Task: estimate the transition-state theory on ωB97M-V//r2SCAN+rVV10 with a CCSD(T) cluster correction result for the reaction Si-H* + SiH2I2 → Si-SiH2I* + HI (ligand exchange on a hydrogen-ended surface) on Si(100)-2×1 with both atoms of every dimer capped by a single H (periodic surface cell, 1.18 nm²) (remark: not checked against measurements).
Answer: lg(k/s⁻¹), adsorbed state → TS, at 300 °C -1.8 and lg(k/s⁻¹), adsorbed state → TS, at 400 °C 0.4